First-principles data

Crystal & Space group & Case & Method & Remark & Principal component of A(⁶⁷Zn) with the smallest absolute value [MHz] & ⁶⁷Zn principal hyperfine coupling constant (intermediate in magnitude) [MHz] & Largest-magnitude principal value of the ⁶⁷Zn hyperfine tensor [MHz] \\
\hline
ZnO & - & Vac(Zn)–Sn(Zn) center, charge +1, spin 1/2, about C1 symmetry, nucleus: Zn with 4 O at 1.93 to 2.00 Å, 2.0 Å from the atom with the most spin & DFT-HSE06 & the isotropic part lacks core polarization & -16.7 & -17.7 & -22.5 \\
monoclinic ZnGaInO4 & P2/m, monoclinic & Vac(Ga)–Si(Ga) center, Ga and Zn ordered in rows, charge -1, spin 1/2, about C1 symmetry, nucleus: Zn with 4 O at 1.97 to 2.00 Å, 2.0 Å from the atom with the most spin & DFT-HSE06 & this charge is never the stable one; the isotropic part lacks core polarization & -14.0 & -14.9 & -18.1 \\